Simulation summary

Ti₄AlC₂As (P-6m2) was studied in PBEsol, where its near-Fermi-level density of states (DOS, window half-width ≈ 0.4 eV) equals 0.484 states/eV per atom. Within r²SCAN+rVV10, the (1 0 0) surface of B27 titanium monosilicide (13.1 Å thin film) is found to have a WF of 2.95 eV. The (1 0 0) surface of ordered In₀.₅Ga₀.₅S₀.₅Te₀.₅ (Pmn2₁) (8.2 Å thin film) was studied in HSE06@PBE, where its ionisation energy equals 5.73 eV. Within PBE, the (11-20) surface of ordered GaP₀.₂As₀.₈ (R3m) (8.1 Å thin film) is found to have a computed Eg (direct) of 1.272 eV. Measurements on GaP0.2As0.8 (alloy, F-43m) find a band gap of 1.67 eV (polycrystal, 1e+17 carriers per cm³, 300 K, direct, electroreflectance). Within r²SCAN+rVV10, V_{Mo}× in 3R-molybdenum(IV) selenide (R3m) (36-atom supercell) (remark: doubtful: the moment doesn't fit the electron count, so bands are partly filled on this k-mesh) is found to have a total magnetization of the cell of 2.815 Bohr magnetons and a maximum local spin moment of 0.251 Bohr magnetons. Within HSE06, Al substituting for Sn (site 1 of 2) in SnGeSiN4 (Pm) (1 in 4) (remark: doubtful: the k-mesh, or the interpolation on it, may be too coarse) is found to have a total magnetization of the cell of 0.000 Bohr magnetons and a maximum local spin moment of 0.208 Bohr magnetons. Within PBEsol, V_{Si}× in tetragonal tungsten silicide (I4/mmm) (-0.5% biaxial (001) strain, 27-atom supercell, W-rich conditions) is found to have an E_form of 2.09 eV. The (010) surface of InGaAlP3 (Cm) (4.0 Å film) was studied in PBE, where its E_vac − E_CBM equals 3.65 eV. V_{H}× in caesium calcium hydride (R-3m) (-1% biaxial strain in the (111) plane of the ordered structure, 45-atom supercell) was studied in HSE06, where its computed maximum gap around the Fermi energy equals 2.829 eV, its computed electronic gap between occupied and empty levels equals 1.096 eV, its total magnetization of the cell equals 1 Bohr magnetons and its maximum local spin moment equals 0.046 Bohr magnetons. Within PW91, a neutral S vacancy (site 3 of 5) in Zn6S5Se (P3m1) (36-atom cell, from the pure elements) (remark: doubtful: it includes the strain energy of another functional's geometry) is found to have an E_form of 3.23 eV. Within r²SCAN+D4, V_{In}× (11-fold site) in In₂Bi (P6₃/mmc) (36-atom supercell) is found to have a near-Fermi-level density of states (DOS, window half-width ≈ 0.4 eV) of 0.420 states/eV per atom. Within PBEsol, Ge substituting for Sb in Al4PAs2Sb (R3m) (1 in 4) (remark: doubtful: the moment doesn't fit the electron count, so bands are partly filled on this k-mesh) is found to have a total magnetization of the cell of 0.558 Bohr magnetons and a maximum local spin moment of 0.080 Bohr magnetons.